1. RuCrZrV [P4mm]: WC D(E) averaged from about 0.2 eV below to about 0.2 eV above E_F 0.788 states/eV per atom, mean carrier speed at the Fermi energy 3.444 10⁵ m/s, spin polarization P close to the Fermi level -12.06 %, largest single-site spin moment (m_max) 0.635 μ_B
2. WTa4 [R-3m]: SOGGA D(E) averaged from about 0.2 eV below to about 0.2 eV above E_F 1.063 states/eV per atom
3. InPtRu2 [I4/mmm]: SCAN D(E) averaged from about 0.2 eV below to about 0.2 eV above E_F 0.927 states/eV per atom, mean carrier speed at the Fermi energy 3.150 10⁵ m/s
4. AlHfC2 [P4/mmm], uniaxially strained by +2.4% along [001], zero transverse strain: MS0 D(E) averaged from about 0.2 eV below to about 0.2 eV above E_F 0.574 states/eV per atom, mean carrier speed at the Fermi energy 4.574 10⁵ m/s, E_strain 5.820 meV atom⁻¹, uniaxial stress σ (positive in tension) 7.107 GPa
5. Pt2Mo-type MoNi2 [Immm], -1.5% biaxial strain in the (001) plane: r2SCAN+rVV10 D(E) averaged from about 0.2 eV below to about 0.2 eV above E_F 0.653 states/eV per atom, mean carrier speed at the Fermi energy 4.009 10⁵ m/s, E_strain 8.044 meV atom⁻¹, direction-averaged in-plane stress σ_ip (positive for tension) -7.342 GPa
6. SnCuNi2 [I4/mmm], (001) in-plane biaxial strain of -2%: HSE06 hybrid DFT (remark: doubtful: it relaxed to a cell whose proportions differ from the given one's by over 8%) D(E) averaged from about 0.2 eV below to about 0.2 eV above E_F 0.443 states/eV per atom, mean carrier speed at the Fermi energy 7.033 10⁵ m/s, E_strain 2.775 meV atom⁻¹, direction-averaged in-plane stress σ_ip (positive for tension) 0.115 GPa
7. TiTa2Ru5Al2 [P4/mmm]: r2SCAN meta-GGA D(E) averaged from about 0.2 eV below to about 0.2 eV above E_F 0.273 states/eV per atom
8. AuZr [Pmma]: r2SCAN meta-GGA D(E) averaged from about 0.2 eV below to about 0.2 eV above E_F 0.884 states/eV per atom, mean carrier speed at the Fermi energy 3.880 10⁵ m/s, ħω_p (directional average) 5.098 eV, ⟨ρλ⟩ (orientational average) 9.903 10⁻¹⁶ Ω m²
9. Al4Sb3Se [Pmm2], lattice fixed to that of Sc4Sb3Se: r2SCAN+SOC D(E) averaged from about 0.2 eV below to about 0.2 eV above E_F 0.347 states/eV per atom
10. MgTi4InN2 [P-6m2]: r2SCAN meta-GGA D(E) averaged from about 0.2 eV below to about 0.2 eV above E_F 0.556 states/eV per atom
11. Er3CdN [Pm-3m]: LDA (VWN) D(E) averaged from about 0.2 eV below to about 0.2 eV above E_F 7.361 states/eV per atom, spin polarization P close to the Fermi level -86.71 %, largest single-site spin moment (m_max) 2.432 μ_B
12. TiZrSi [I4/mmm]: v2-sregTM D(E) averaged from about 0.2 eV below to about 0.2 eV above E_F 0.953 states/eV per atom